DFT results

crystal & symmetry & system & functional & remark & ballistic conductance per unit width G/W [G₀/nm] & Sharvin conductance per unit area [×10¹⁵ S/m²] & ballistic conductance per unit area relative to bulk & bulk-normalized conductivity (CRTA, same τ as bulk) & ballistic conductance normalised by that of the bare film for the same transport direction \\
\hline
CoSi₂ & #225 & free-standing (111) slab, 1.23 nm thick,, conduction along [101̄] at 300 K, slab of 12 atomic layers cleaved to leave Si 0.77 Å above the underlying Co plane on each face, ordered array of 8.2 F adatoms per nm² on the upper face & RPBE on rescaled r2SCAN geometries & not checked against measurements & 10.9 & 0.679 & 0.868 & 0.690 & 0.813 \\
Al & Fm-3m & free-standing 1.15 nm thick (111) film, 5 atomic layers, with 7.3 O atoms/nm² adsorbed in an ordered layer on the top face, 300 K, current along [10-1] & RPBE on rescaled r2SCAN geometries & not checked against measurements & 12.9 & 0.854 & 0.592 & 0.345 & 0.638 \\